| Compound | Space group | System | Theory | Remark | E_f [eV] |
|---|---|---|---|---|---|
| Nb2WMoSe8 | P1 | neutral Nb vacancy (site 1 of 2), 24-atom cell, from the pure elements | PET-OMAD-S (machine-learned potential) | doubtful: it includes the strain energy of another functional's geometry | 5.39 |